Formula	Symmetry	Functional	Result
Eu2CoSi2O7	P-421m	PBE+U	lattice parameter along the a axis 8.104 Å; lattice constant c 5.230 Å
La5Sn3	P63/mcm	DFT (PBE)	lattice parameter along the a axis 9.532 Å; lattice constant c 7.014 Å; density ρ 6.322 g cm⁻³; mean nearest-neighbor separation 3.308 Å